When the reaction O-Zr(C5H5)(NMe2)2* + H2O → O-Zr(C5H5)(NMe2)(OH)* + HNMe2 (co-reactant's ligand exchange; following O-H* + ZrCp(NMe2)3 → O-Zr(C5H5)(NMe2)2* + HNMe2; the grafted Zr is bonded to one O and one OH of the surface) on hydroxylated h-La2O3(0001) with 10.0 OH/nm² (1.20 nm² cell) is calculated with r2SCAN+rVV10, the H-N distance at the transition state (a bond that the reaction forms) is 1.36 Å, the Zr-O distance at the transition state (a bond that the reaction forms) is 3.06 Å, the O-H distance at the transition state (a bond that the reaction breaks) is 1.18 Å, the Zr-N distance at the transition state (a bond that the reaction breaks) is 2.33 Å and the lower bound on the transition state's imaginary frequency is 702 cm-1.